DFT results

crystal & space group & case & method & remark & shortest F–Ga bond length, q = +3 [Å] & shortest F–Ga bond length, q = +2 [Å] & shortest F–Ga bond length, q = +1 [Å] \\
\hline
beta-Ga2O3 & C2/m & interstitial F & DD-RSH-CAM & the guest may have taken a host atom's site & 1.94 & 1.92 & 1.94 \\